Simulation summary

gaseous Nb(NtBu)F3⁻ (doublet, anion of: (tert-butylimido)trifluoroniobium) was studied in ωB97X-D3(BJ), where its stockholder (Hirshfeld) charge on Nb equals 0.66 e, its Hirshfeld charge of the tert-butylimido group equals -0.53 e, its least positive Hirshfeld partial charge among the fluorine atoms equals -0.40 e, its most positive Hirshfeld charge on a single F atom equals -0.37 e, its Hirshfeld spin population on the Nb atom equals 0.86 and its Hirshfeld spin population of the tert-butylimido group equals 0.04. Within ωB97X-D3(BJ), gaseous NbF2Cl⁻ (quartet, anion of: chlorodifluoroniobium) (remark: a ground state's spin is unsure) is found to have a stockholder (Hirshfeld) charge on Nb of 0.25 e, a q_Hirshfeld per F atom of -0.40 e, a stockholder (Hirshfeld) charge on Cl of -0.45 e, a Hirshfeld spin population on the Nb atom of 2.75, a per-atom F Hirshfeld spin population of 0.07 and a Hirshfeld spin population on the Cl atom of 0.10. Within ωB97X-D3(BJ), gaseous NbF5(OH2)⁺ (doublet, rearranged, cation of: aquapentafluoroniobium) is found to have a stockholder (Hirshfeld) charge on Nb of 1.28 e, a least positive Hirshfeld partial charge among the fluorine atoms of -0.17 e, a most positive Hirshfeld charge on a single F atom of -0.15 e, a Hirshfeld spin population on the Nb atom of 0.00 and a per-atom F Hirshfeld spin population of 0.00. Within ωB97X-D3(BJ), gaseous Nb(OEt)5 (name: pentaethoxoniobium) is found to have a stockholder (Hirshfeld) charge on Nb of 0.97 e, a least positive Hirshfeld charge on one ethoxo ligand of -0.20 e and a most positive Hirshfeld charge on one ethoxo ligand of -0.18 e. Within ωB97X-D3(BJ), gaseous Nb(NH2)4⁺ (singlet, cation of: tetraamidoniobium) is found to have a stockholder (Hirshfeld) charge on Nb of 1.04 e and a net charge of each amido ligand from Hirshfeld population analysis of -0.01 e. Within ωB97X-D3(BJ), gaseous Nb(NtBu)Cl (name: (tert-butylimido)chloroniobium) is found to have a stockholder (Hirshfeld) charge on Nb of 0.53 e, a Hirshfeld charge of the tert-butylimido group of -0.24 e, a stockholder (Hirshfeld) charge on Cl of -0.29 e, a Hirshfeld spin population on the Nb atom of 1.98, a Hirshfeld spin population of the tert-butylimido group of -0.03 and a Hirshfeld spin population on the Cl atom of 0.06. Within ωB97X-D3(BJ), gaseous Nb(O)H (name: hydridooxoniobium) is found to have a stockholder (Hirshfeld) charge on Nb of 0.59 e, a stockholder (Hirshfeld) charge on O of -0.40 e, a stockholder (Hirshfeld) charge on H of -0.19 e, a Hirshfeld spin population on the Nb atom of 2.02, a Hirshfeld spin population on the O atom of -0.03 and a Hirshfeld spin population on the H atom of 0.01. Within ωB97X-D3(BJ), gaseous NbI5⁻ (doublet, anion of: niobium pentaiodide) is found to have a stockholder (Hirshfeld) charge on Nb of 0.36 e, a least positive Hirshfeld partial charge among the iodine atoms of -0.33 e, a most positive Hirshfeld charge on a single I atom of -0.21 e, a Hirshfeld spin population on the Nb atom of 0.83, a lowest Hirshfeld atomic spin density among the I atoms of -0.01 and a highest iodine atomic spin population (Hirshfeld) of 0.06. gaseous Nb(OEt)⁻ (quartet, anion of: ethoxoniobium) was studied in ωB97X-D3(BJ), where its stockholder (Hirshfeld) charge on Nb equals -0.58 e, its q_Hirshfeld(OEt) equals -0.42 e, its Hirshfeld spin population on the Nb atom equals 2.92 and its Hirshfeld (stockholder) spin population on the OCH₂CH₃ ligand equals 0.08. Within ωB97X-D3(BJ), gaseous Nb(vinyl)F4 (name: tetrafluoro(vinyl)niobium) is found to have a stockholder (Hirshfeld) charge on Nb of 1.06 e, a net Hirshfeld charge of the vinyl fragment of -0.10 e, a least positive Hirshfeld partial charge among the fluorine atoms of -0.25 e and a most positive Hirshfeld charge on a single F atom of -0.23 e. gaseous NbEtCl4⁺ (doublet, cation of: tetrachloro(ethyl)niobium) was studied in ωB97X-D3(BJ), where its stockholder (Hirshfeld) charge on Nb equals 0.81 e, its total Hirshfeld charge of the C₂H₅ ligand equals 0.19 e, its q_Hirshfeld per Cl atom equals 0.00 e, its Hirshfeld spin population on the Nb atom equals 0.13, its net Hirshfeld spin population (α − β) on CH2CH3 equals 0.74 and its per-atom Cl Hirshfeld spin population equals 0.03. gaseous NbF5(NH3)⁻ (doublet, anion of: amminepentafluoroniobium) was studied in ωB97X-D3(BJ), where its stockholder (Hirshfeld) charge on Nb equals 0.70 e, its least positive Hirshfeld partial charge among the fluorine atoms equals -0.41 e, its most positive Hirshfeld charge on a single F atom equals -0.34 e, its Hirshfeld ligand charge q(NH₃) equals 0.18 e, its Hirshfeld spin population on the Nb atom equals 0.82 and its lowest Hirshfeld atomic spin density among the F atoms equals 0.00.